Crystal	Space group	Method	Volume [Å³/atom]
Sc3GaAlN5	I4mm	PBEsol	10.4